Compound & Symmetry & Case & Method & Remark & Result & observed \\
\hline
MgO$_{8}$Pt$_{3}$ & R$\bar{3}$m, No. 166 & atomically thin sheet, layer number N = 1 & PBEsol & doubtful: it includes the strain energy of another functional's geometry & heat of formation -0.70 eV/atom & - \\
HNZr & F$\bar{4}$3m, No. 216 & (110) slab, 3.5 Å slab & r2SCAN+SOC & - & VBM depth below vacuum 5.14 eV & - \\
I$_{4}$Na$_{3}$Tl & Cmmm, No. 65 & - & r²SCAN & - & calculated largest gap near E$_{F}$ 3.587 eV; calculated E$_{gap}$ (HOMO-LUMO) 3.587 eV & - \\
CoGeLi$_{2}$S$_{4}$ & Pc, No. 7 & $\mathrm{P_{S}}$ center (site 1 of 4), 1 out of 16 & optPBE-vdW & - & total magnetization of the cell 13 Bohr magnetons; maximum spin magnetic moment on a single atom 2.300 Bohr magnetons & - \\
Ba$_{11}$Sr$_{3}$ & C2/m, No. 12 & $\mathrm{La_{Sr}}$ center (12-fold site), 1 out of 6 & r2SCAN+SOC & - & D(E) averaged from about 0.4 eV below to about 0.4 eV above E$_{F}$ 1.742 states/eV per atom & - \\
AgCuMg & P4/nmm, No. 129 & (100) slab, 7.6 Å slab & r²SCAN & - & work function Φ 3.88 eV & - \\
C$_{2}$InNb$_{4}$P & P$\bar{6}$m2, No. 187 & (11$\bar{2}$0) slab, 6.4 Å slab & SevenNet-0 (machine-learned potential) & - & surface energy per unit area 1.96 J/m2 & - \\
As$_{5}$GaIn$_{4}$ & Cm, No. 8 & neutral $\mathrm{V_{As}}$ center (site 5 of 5), cell size N$_{atoms}$ = 30 & r²SCAN & - & average displacement of first-nearest-neighbor atoms away from the defect site -0.296 Å; largest host-atom relaxation distance 0.409 Å & - \\
delafossite CuO$_{2}$Y & R$\bar{3}$m, No. 166 & $\mathrm{Ta_{Y}}$ center, 1 out of 7 & TM & doubtful: the moment doesn't fit the electron count, so bands are partly filled on this k-mesh & calculated largest gap near E$_{F}$ 2.038 eV; calculated E$_{gap}$ (HOMO-LUMO) 0.000 eV & undoped CuO2Y (phase not stated): optical gap = 3.5 eV \\
Pb$_{5}$S$_{4}$Se$_{2}$Sn & P$\bar{3}$m1, No. 164 & (10$\bar{1}$0) slab, 3.6 Å slab & r²SCAN & - & calculated E$_{g}$^dir 0.931 eV & - \\
Ta$_{8}$W & I4/mmm, No. 139 & (100) slab, 19.6 Å slab & r2SCAN+SOC & - & work function Φ 3.81 eV & - \\
MgCdSSe & Pmc21 & (010) surface, 14.4 Å film & PBEsol & - & surface energy per unit area 0.37 J/m2 & - \\
AsB$_{5}$P$_{3}$Sb & R3m, No. 160 & - & HSE06 & - & calculated largest gap near E$_{F}$ 0.825 eV; calculated E$_{gap}$ (HOMO-LUMO) 0.825 eV & - \\
AgPt$_{4}$Te$_{8}$ & I$\bar{4}$m2, No. 119 & - & LDA & - & D(E) averaged from about 0.4 eV below to about 0.4 eV above E$_{F}$ 0.441 states/eV per atom & - \\
ScZn$_{2}$ & P6$_{3}$/mmc, No. 194 & neutral $\mathrm{V_{Zn}}$ center (12-fold site), cell size N$_{atoms}$ = 36 & HSE06 & - & D(E) averaged from about 0.4 eV below to about 0.4 eV above E$_{F}$ 0.571 states/eV per atom & - \\
Co$_{6}$Ge$_{2}$Si & P$\bar{6}$2m, No. 189 & - & PET-OMat-S (machine-learned potential) & - & Hill shear modulus 82.27 GPa; Young's modulus (Voigt–Reuss–Hill average) 213.9 GPa; second-order elastic constant C$_{11}$ 297.7 GPa; second-order elastic constant C$_{12}$ 154.6 GPa; second-order elastic constant C$_{13}$ 115.3 GPa; second-order elastic constant C$_{33}$ 252.3 GPa & - \\
CuInO$_{8}$W$_{2}$ & P2, No. 3 & neutral $\mathrm{V_{W}}$ center (site 2 of 2), cell size N$_{atoms}$ = 24 & HSE12 & - & calculated E$_{gap}$ (HOMO-LUMO) 0.942 eV; total magnetization of the cell 2 Bohr magnetons; maximum spin magnetic moment on a single atom 0.834 Bohr magnetons & - \\
ZrTiPd2Si4 & Pm & - & r²SCAN & - & lattice constant a 4.846 Å; cell parameter along the b axis 3.707 Å; c-axis lattice parameter 6.976 Å; lattice parameter β (conventional cell) 90.27 ° & - \\
Li$_{2}$O$_{4}$PbRb$_{2}$ & C2/m, No. 12 & (010) slab, 6.9 Å slab & PBEsol & - & VBM depth below vacuum 4.05 eV & - \\
Au5Cu4Al & P4/mmm & neutral Cu vacancy (next to 8 Au and 6 Cu), 40-atom cell, from the pure elements & r²SCAN & - & defect formation energy 0.52 eV & - \\
AlInPSb & R3m, No. 160 & (11$\bar{2}$0) slab, 6.3 Å slab & LDA & - & VBM depth below vacuum 5.15 eV & - \\
GeRhZr$_{4}$ & I422, No. 97 & $\mathrm{Y_{Zr}}$ center, 1 out of 16 & MACE-MPA-0 (machine-learned potential) & - & substitution energy E$_{sub}$ 0.41 eV & - \\
CNbSnV & P$\bar{6}$m2, No. 187 & (11$\bar{2}$0) slab, 4.7 Å slab & HSE12 & - & calculated band-gap energy 0.00 eV & - \\
CHf$_{2}$O$_{2}$Zr$_{4}$ & C2/m, No. 12 & - & LAK & doubtful: it includes the strain energy of another functional's geometry & heat of formation -1.48 eV/atom & - \\